| compound | case | theory | Hirshfeld charge on the Ti atom [e] | least positive Hirshfeld charge on one ethylmethylamido ligand [e] | most positive Hirshfeld charge on one ethylmethylamido ligand [e] | Hirshfeld spin population on the Ti atom | lowest Hirshfeld spin population on one ethylmethylamido ligand | highest Hirshfeld spin population on one ethylmethylamido ligand |
|---|---|---|---|---|---|---|---|---|
| gaseous Ti(NEtMe)4⁺ | doublet, cation of: tetrakis(ethylmethylamido)titanium | ωB97X-D3(BJ) | 0.50 | 0.04 | 0.38 | -0.03 | 0.01 | 0.93 |